Calculated properties

DFT-r2SCAN gives MgTiCuZn (F-43m) a mean density of states in a window of roughly ±0.2 eV centred on EF of 0.489 states/eV per atom, an average vF of 4.575 10⁵ m/s, a direction-averaged ωp of 4.545 eV and a ρ0λ averaged over transport directions of 11.82 10⁻¹⁶ Ω m². r2SCAN+D3(BJ) gives HfAuAl (#38) a mean density of states in a window of roughly ±0.4 eV centred on EF of 0.474 states/eV per atom.